Calculated properties

crystal; space group; case; theory; result; observed
ordered W0.6Mo0.4; R-3m; (0001) surface, 13.6 Å thick film; DFT (PBEsol); electronic density of states near the Fermi level (within about 0.2 eV) 0.615 states/eV per atom; -
SnS2; R-3m; Ge_Sn center (site 1 of 2), 1 out of 12; rVV10; "computed largest Eg near the Fermi energy 0.720 eV; computed occupied-unoccupied gap 0.720 eV"; undoped SnS2 (berndtite, P-3m1): band gap = 2.1 eV
ZrIr; P21/m; V_Ir^0 center (11-fold site), supercell of 32 atoms; r2SCAN meta-GGA; electronic density of states near the Fermi level (within about 0.4 eV) 0.443 states/eV per atom; -
Sn3SiSe5O3; C2; -; r2SCAN meta-GGA; ΔHf -0.52 eV atom⁻¹; -
Cd4HgZnSe6; P3m1; Se_i^0 center, supercell of 48 atoms; MN12-SX; "computed largest Eg near the Fermi energy 0.859 eV; computed occupied-unoccupied gap 0.859 eV"; -
LaRuCoB2; I-4m2; (100) surface, 9.4 Å thick film; DFT (PBEsol); workfunction 4.10 eV; -
Sc3In2Al2N7; R-3m; Zn_In center, 25% Zn doping; optPBE-vdW; "total spin moment per cell 0.947 μB; maximum local spin moment 0.310 μB"; -
HfGe2; P3212; -; HSE06 hybrid DFT; electronic density of states near the Fermi level (within about 0.4 eV) 0.293 states/eV per atom; -
NiZnAl4; I41/amd; (110) surface, 4.1 Å film; r2SCAN meta-GGA; "mean distance to the closest neighbouring atom 2.395 Å; film thickness measured between the outermost atomic centers 2.523 Å; minimum interatomic distance 2.324 Å"; -
AuAg6Zn2; C2/m; (001) surface, 9.5 Å film; HSE06 hybrid DFT; electronic density of states near the Fermi level (within about 0.2 eV) 0.286 states/eV per atom; -
MnP-type RhSb; -; (001) surface, 15.8 Å thick film; HSE06 hybrid DFT; workfunction 4.71 eV; -
Cr4SnS8; F-43m; (001) surface, 10.0 Å film; HSEsol; computed E_gap 0.71 eV; -